HSE12 gives the In1 N3 Sc2 (100) surface (Pmmn) (9.6-Å-thick slab) a calculated band gap of 1.3 eV.

r²SCAN+SOC predicts that the In2 Mg1 Sr3 (110) surface (P4/mmm) (8.6-Å-thick slab) has a calculated band gap of 0.0 eV.

HSEsol predicts that the Bi1 Sc3 Te2 (110) surface (I4/mmm) (5.8-Å-thick slab) has a calculated band gap of 0.0 eV.

vdW-DF3-opt1 gives As1 N2 P1 V4 (P-6m2) a calculated band gap of 0.0 eV.

DFT-LDA gives ZrTe2 (P63mc) a calculated band gap of 0.0 eV.

vdW-DF-cx predicts that a two-dimensional structure of Cl2 O2 Pb2 Zn1 (C2/m) (2-layer slab) has a calculated band gap of 2.8 eV.

PBEsol+DMFT gives Co8 Fe5 Ni2 Ru1 (Fmm2) a calculated band gap of 0.0 eV.

HISS+SOC predicts that a sheet of WReS3Se (Cm) (2 layers) has a calculated band gap of 0.0 eV.

AM05 predicts that a (010)-oriented film of Ag3 O4 (t ≈ 9 Å, outermost O atoms replaced with N) has a calculated band gap of 0.0 eV.

HSE12s predicts that Ag2 Bi1 Sb1 Se4 (Imma) has a calculated band gap of 0.7 eV.

HSE06 hybrid DFT predicts that the As1 H1 Rb2 Zn1 (100) surface (P2_1/m) (13.4-Å-thick slab) has a calculated band gap of 1.9 eV.

rVV10 predicts that the (001) surface of UB12 (Fm-3m) (11.1 Å film) has a calculated band gap of 0.0 eV. Experiment gives bulk UB12 (cubic UB12 type, Fm-3m) a band gap of 0 eV (a metal, no gap).